DFT results

## NTa2 (No. 162), vacancy-assisted vanadium migration, occupying the Ta lattice site, associated with a missing Ta atom
optB86b-vdW on r2SCAN geometries results
remark: not checked against measurements
E_b(solute–vacancy), with E_b > 0 for attraction: 0.17 eV

## AlRh (No. 221), vacancy-assisted vanadium migration, occupying the Al lattice site, associated with a missing Al atom
PBEsol on r2SCAN geometries results
remark: not checked against measurements
E_b(solute–vacancy), with E_b > 0 for attraction: 0.07 eV

## CNTi2 (No. 141), vacancy-assisted Y migration, ordered compound, not a random alloy, X_Ti–V_Ti pair (X = migrating atom)
optB86b-vdW on r2SCAN geometries results
remark: not checked against measurements
E_b(solute–vacancy), with E_b > 0 for attraction: 0.09 eV

## RuSi (No. 221), vacancy-assisted La migration, occupying the Ru lattice site, associated with a missing Ru atom
r²SCAN results
remark: not checked against measurements
E_b(solute–vacancy), with E_b > 0 for attraction: 1.20 eV

## MoSi2 (No. 139), vacancy-assisted Be migration, occupying the Si lattice site, associated with a missing Si atom
r²SCAN results
remark: not checked against measurements; may not be converged with the cell's size
E_b(solute–vacancy), with E_b > 0 for attraction: -0.57 eV

## Al3Ni2 (No. 164), vacancy-assisted W migration, occupying the Al lattice site, associated with a missing Al atom
r²SCAN results
remark: not checked against measurements
E_b(solute–vacancy), with E_b > 0 for attraction: 0.13 eV

## ZrN (Fm-3m), Rh migration by the vacancy mechanism, on N's site, paired with a vacancy of N
r²SCAN results
remark: not checked against measurements
E_b(solute–vacancy), with E_b > 0 for attraction: 0.02 eV

## NTa (No. 187), vacancy-assisted Sb migration, occupying the Ta lattice site, associated with a missing Ta atom
PBEsol on r2SCAN geometries results
remark: not checked against measurements
E_b(solute–vacancy), with E_b > 0 for attraction: 0.51 eV

## B2Hf (No. 191), vacancy-assisted Zr migration, occupying the Hf lattice site, associated with a missing Hf atom
optB86b-vdW on r2SCAN geometries results
remark: not checked against measurements; may not be converged with the cell's size
E_b(solute–vacancy), with E_b > 0 for attraction: -0.01 eV

## CW (No. 187), vacancy-assisted Pt migration, occupying the W lattice site, associated with a missing W atom
r²SCAN results
remark: not checked against measurements
E_b(solute–vacancy), with E_b > 0 for attraction: 0.94 eV

## CW2 (No. 162), vacancy-assisted Mg migration, occupying the W lattice site, associated with a missing W atom
RPBE on r2SCAN geometries results
remark: not checked against measurements
E_b(solute–vacancy), with E_b > 0 for attraction: 0.06 eV

## NiSi (No. 62), vacancy-assisted Bi migration, Si-substitutional, in a pair with V_Si, axes chosen so that c > a > b
RPBE on r2SCAN geometries results
remark: not checked against measurements
E_b(solute–vacancy), with E_b > 0 for attraction: 0.67 eV